Calculated properties

When 2H-SiC [P6$_{3}$mc, no. 186] (-1.6% uniaxial strain along [1-100]) is calculated with LDA, the computed lowest direct bandgap is 3.877 eV. As measured, unstrained SiC (cubic, F-43m) has a smallest direct gap of 6.0 eV (300 K).

We ran LDA on CuHg$_{2}$AlS$_{4}$ [I-42m, no. 121] and found that its V/N is 20.9 A^3/atom.

When In$_{3}$P$_{2}$ [R-3m, no. 166] is calculated with MS-B86bl, the V/N is 22.6 A^3/atom.

We ran r2SCAN on LiThNS [R-3m] and found that its static ε$_{r}$ is 16.2.

When TaNbPd3 [Cmcm] is calculated with r2SCAN (remark: without LO-TO splitting), the ω$_{max}$(Γ) is 228 1/cm.

When Pd$_{4}$Se [P-42$_{1}$c, no. 114] (+2.4% uniaxial strain along [001]) is calculated with PBEsol, the V/N is 15.4 A^3/atom.

When Li$_{5}$Se [P-62m, no. 189] (on the lattice of Ag5Se) is calculated with WC, the density of states N(E) averaged over approximately E$_{F}$ ± 0.2 eV is 0.349 states/eV per atom.

We ran CAM-B3LYP+SOC on Ga$_{2}$B$_{4}$As$_{3}$Sb$_{3}$ [P3m1, no. 156] and found that its computed band gap is 3.45 eV.

We ran PBEsol on CsCl-type YZn and found that its bulk modulus is 66 GPa. Experiment gives YZn (Pm-3m) a bulk modulus of 62 GPa.

We ran LDA on SrGeSeO$_{6}$ [P312, no. 149] and found that its electron effective mass is 0.54 m₀.

We ran BLYP on Mg$_{2}$Cd$_{3}$SeTe$_{4}$ [R3m, no. 160] and found that its electron effective mass is 0.10 m₀.

When Sr$_{3}$Hf$_{2}$PbO$_{9}$ [P-3m1, no. 164] is calculated with PBEsol0 (remark: without LO-TO splitting), the ω$_{max}$(Γ) is 873 1/cm.